Formula	Space group	Theory	Result
hexagonal AuGaO$_{2}$ (gold gallium oxide)	No. 194	r2SCAN meta-GGA	K/G 2.97; longitudinal speed of sound 5.01 km s⁻¹; shear wave velocity 2.42 km s⁻¹; mean sound speed 2.72 km s⁻¹; T$_{D}$ 353 K; minimum phonon thermal conductivity 1.0 W/(m·K)
tetragonal BCaNPd	No. 129	r2SCAN meta-GGA	C$_{11}$ 187 GPa; C$_{12}$ 93.2 GPa; C$_{13}$ 88.5 GPa; C$_{33}$ 247 GPa; C$_{44}$ 60.5 GPa; C$_{66}$ 99.4 GPa
monoclinic MgCrF$_{4}$ (magnesium chromium fluoride)	No. 15	r2SCAN+U	minimum magnesium–fluorine bond distance d$_{min}$ 1.93 angstrom; minimum chromium–fluorine bond distance d$_{min}$ 1.98 angstrom
monoclinic AmBaCaO$_{6}$Sb	No. 15	r2SCAN meta-GGA	magnetic moment per atom 0.60 μB per atom
tetragonal Cs$_{2}$TlBiO$_{4}$ (cesium thallium bismuth oxide)	No. 82	r2SCAN meta-GGA	formation energy relative to the convex hull 74 meV per atom; cohesion energy 3.33 eV per atom; volumetric mass density 6.54 g cm⁻³; heat of formation with spin-orbit effects included -1.135 eV per atom
triclinic Ag$_{3}$Cr(NH$_{3}$)$_{6}$(CN)$_{6}$·2H$_{2}$O	No. 2	r2SCAN+rVV10	electric field gradient V$_{zz}$ at Cr -0.95 ×10²¹ V/m²; asymmetry parameter of the electric field gradient at Cr 0.40; absolute value of the nuclear quadrupole coupling constant of chromium 3.46 MHz; maximum chromium nuclear quadrupole resonance (NQR) frequency 1.78 MHz; electric field gradient V$_{zz}$ at O -14.2 ×10²¹ V/m²; asymmetry parameter of the electric field gradient at O 0.82
tetragonal Nb$_{2}$Rh$_{3}$In intermetallic	No. 123	r2SCAN meta-GGA	ΔE$_{f}$ -0.47 eV per atom
tetragonal Ni$_{2}$Pt$_{9}$Ag intermetallic	No. 123	r2SCAN meta-GGA	magnitude of m$_{s}$(Ni) with SOC 1.04 μ_B